First-principles data

When intermetallic PdCu5Ag3 (space group #44) is calculated with optB86b-vdW (remark: doubtful: it includes the strain energy of another functional's geometry), the ΔHf is 0.04 eV atom⁻¹.
When the (10-10) face of scandium silver aluminum germanide (Sc3AgAl3Ge2) (space group #189) (film thickness 17.5 Å) is calculated with hybrid DFT (HSE06), the calculated band-gap energy is 0.00 eV.
When the neutral V_N defect (next to 1 Hf and 5 Ti) in CHfN3Ti3 (space group #38) (32-atom supercell, referenced to the pure elements) is calculated with DFT (r2SCAN), the formation energy is 3.19 eV.
We ran DFT-LDA on a neutral As vacancy (site 6 of 8) in GaAl3As4 (space group R3m) (48-atom cell) (remark: doubtful: the moment doesn't fit the electron count, so bands are partly filled on this k-mesh) and found that its net μ_spin per cell is 0.694 μB and its highest spin magnetic moment among all atomic sites is 0.058 μB.
We ran DFT (r2SCAN) on Sc3Cu4Sn2 (space group P31m) and found that its unit-cell edge length a is 6.655 Å and its length of lattice vector c is 4.176 Å.
When intermetallic CrPt4 (space group #87) is calculated with DFT (r2SCAN), the cell volume per atom is 15.0 Å^3/atom.
When palladium phosphide (Pd2P) (space group #225) is calculated with PET-OMat-S (machine-learned potential) (remark: without LO-TO splitting), the highest phonon wavenumber at q = 0 (without LO–TO splitting) is 257 cm-1.
We ran HISS on the (110) surface of Ga2SiS (space group I-42d) (5.9 Å film) and found that its EA is 4.63 eV.
When intermetallic AgCu2Al (space group #99) is calculated with DFT (PBEsol), the D(E) averaged from about 0.4 eV below to about 0.4 eV above EF is 0.270 states/eV per atom.
We ran hybrid DFT (HSE06) on the (1 0 0) face of sodium beryllium phosphide (NaBeP) (space group #129) (film thickness 7.5 Å) and found that its mean nearest-neighbor separation is 2.377 Å, its slab thickness d between the centres of the outermost atoms is 5.969 Å and its shortest interatomic distance is 2.123 Å.
We ran PBEsol+DMFT on intermetallic TaPd5 (space group #10) and found that its largest long-lived d-shell local moment in the paramagnetic state is 0.020 μB, its largest equal-time local magnetic moment of any d shell is 0.748 μB and its quasiparticle mass enhancement is 1.024.
We ran rev-vdW-DF2 on a film with its surfaces parallel to the (010) planes of vanadium nickel germanide (VNi2Ge) (around 8 Å in thickness, indices relative to the ordered structure's axes, outermost Ni exchanged for Pt) and found that its WF is 4.96 eV.
When the (100) surface of CaNiPN (space group P4/nmm) (5.4 Å film) is calculated with HSEsol, the calculated band-gap energy is 0.00 eV.
When Zr3N2 (space group R-3c) is calculated with BLYP (remark: doubtful: it includes the strain energy of another functional's geometry), the ΔHf is -1.56 eV atom⁻¹.
We ran DFT (PBEsol) on intermetallic Fe2PtPdNi2 (space group #123) and found that its D(E) averaged from about 0.2 eV below to about 0.2 eV above EF is 1.086 states/eV per atom, its electron spin polarization in an energy window around EF is -58.89 % and its highest spin magnetic moment among all atomic sites is 2.824 μB.
We ran DFT (r2SCAN) on the (1 0 1) face of platinum gallium silicide (PtGaSi) (space group #129) (film thickness 10.1 Å) and found that its surface energy σ is 1.01 J m-2.
When the (101) surface of Sc2Ge (space group P4/nmm) (10.6 Å film) is calculated with r2SCAN+rVV10, the D(E) averaged from about 0.2 eV below to about 0.2 eV above EF is 1.190 states/eV per atom.
We ran vdW-DF on intermetallic AgAuSn8 (space group #21) and found that its cell volume per atom is 28.7 Å^3/atom.
We ran PET-OMAD-S (machine-learned potential) on the (11-20) face of rubidium lead thallium bromide (RbPbTlBr6) (space group #149) (film thickness 11.3 Å) and found that its surface energy σ is 0.09 J m-2.
We ran DFT (r2SCAN) on Ge8SSeSn4Te10 (space group #8) and found that its ΔHf is -0.12 eV atom⁻¹.
When the Na_Pt defect in intermetallic PtIn2 (space group #225) (1 in every 8 substituted) is calculated with DFT-LDA (remark: doubtful: it includes the strain energy of another functional's geometry), the ΔE_sub is 2.56 eV.
When the K_La defect in double perovskite GeLa2MgO6 (1 in every 6 substituted) is calculated with rev-vdW-DF2, the net μ_spin per cell is 1.944 μB and the highest spin magnetic moment among all atomic sites is 0.292 μB.
We ran N12-SX on intermetallic BaSrPdGa (11-20) (space group #160) (film thickness 8.9 Å) and found that its WF is 2.60 eV.
We ran DFT (r2SCAN) on a neutral F interstitial in Ge3Si3N8 (space group P-6) (28-atom cell) (remark: doubtful: a missing or small moment may come from starting with too little spin, or none) and found that its net μ_spin per cell is 0.002 μB and its highest spin magnetic moment among all atomic sites is 0.001 μB.